Simulation summary

compound  symmetry  method  √⟨u_c²⟩ of Al at 298 K [angstrom]  rms displacement of Al perpendicular to c at 298 K [angstrom]  √⟨u_c²⟩ of Cr at 298 K [angstrom]  rms displacement of Cr perpendicular to c at 298 K [angstrom]  √⟨u_c²⟩ of V at 298 K [angstrom]  rms displacement of V perpendicular to c at 298 K [angstrom]
rhombohedral V2CrAlO6  R3, No. 146  r²SCAN+U  0.062  0.059  0.056  0.054  0.059  0.056